Formula; Space group; Theory; Computed band-gap energy [eV]
GaPd2Eu; Cmcm, #63; r²SCAN; 0.00